Mn5(SO4)(OH)8 (P-1): theory against experiment

### Density
| source | value | notes |
|---|---|---|
| r²SCAN+U | 3.24 g/cm³ | calculated |
| experiment | 3.199 g/cm³ | triclinic, X-ray density from cell, X-ray diffraction |